- BaPtH4 (space group Immm, #71): DFT (r2SCAN) calculated band gap 2.45 eV
- triclinic PdKHCl<sub>6</sub> (space group #2): hybrid DFT (HSE06) calculated band gap 2.15 eV
- cubic CdCu<sub>3</sub>K<sub>4</sub>F<sub>12</sub> (space group #229): r²SCAN+U calculated band gap 1.45 eV
- monoclinic RbYS<sub>2</sub>O<sub>8</sub> (space group #13): hybrid DFT (HSE06) calculated band gap 7.86 eV
- monoclinic CoCrY<sub>2</sub>Si<sub>2</sub>C (space group #8): DFT (r2SCAN) calculated band gap 0.00 eV
- triclinic C<sub>6</sub>H<sub>7</sub>NS (space group #2): hybrid DFT (HSE06) calculated band gap 3.25 eV
- monoclinic C<sub>4</sub>H<sub>8</sub>ClN (space group #14): hybrid DFT (HSE06) calculated band gap 6.83 eV
- orthorhombic AlKCs<sub>2</sub>P<sub>2</sub> (space group #72): hybrid DFT (HSE06) calculated band gap 1.89 eV
- orthorhombic BaSeS (space group #63): hybrid DFT (HSE06) calculated band gap 1.84 eV
- orthorhombic InZn<sub>2</sub>Mg<sub>2</sub> (space group #65): DFT (r2SCAN) calculated band gap 0.00 eV
- monoclinic GaTlF<sub>4</sub> (space group #15): DFT (r2SCAN) calculated band gap 4.71 eV
- cubic GaRhFe<sub>2</sub> (space group #216): DFT (r2SCAN) calculated band gap 0.00 eV
- monoclinic NpPbNa<sub>2</sub>Cl<sub>8</sub> (space group #10): hybrid DFT (HSE06) calculated band gap 2.13 eV
- KSH (space group P21/m): GW (G₀W₀@r²SCAN) calculated band gap 5.95 eV
- monoclinic Sc<sub>3</sub>LaSe<sub>6</sub> (space group #11): hybrid DFT (HSE06) calculated band gap 1.05 eV
- orthorhombic FeBaF<sub>4</sub> (space group #36): hybrid DFT (HSE06) calculated band gap 4.00 eV
- rhombohedral C<sub>15</sub>H<sub>24</sub>CrN<sub>3</sub> (space group #146): hybrid DFT (HSE06) calculated band gap 4.71 eV
- tetragonal Au<sub>3</sub>Ca<sub>4</sub>Ge (space group #139): DFT (r2SCAN) calculated band gap 0.00 eV
- monoclinic In<sub>3</sub>Tl<sub>2</sub>Br<sub>8</sub> (space group #12): r²SCAN+rVV10 calculated band gap 0.00 eV
- Co3MnS4 (space group P-43m): hybrid DFT (HSE06) calculated band gap 1.73 eV
- orthorhombic NpCmPo<sub>6</sub> (space group #38): hybrid DFT (HSE06) calculated band gap 0.00 eV
- rhombohedral ScY<sub>3</sub>K<sub>4</sub>S<sub>8</sub> (space group #166): hybrid DFT (HSE06) calculated band gap 3.09 eV
- triclinic Zr<sub>3</sub>La<sub>4</sub>O<sub>12</sub> (space group #2): DFT (r2SCAN) calculated band gap 4.13 eV
- cubic Pb<sub>3</sub>RaBr<sub>8</sub> (space group #221): hybrid DFT (HSE06) calculated band gap 3.57 eV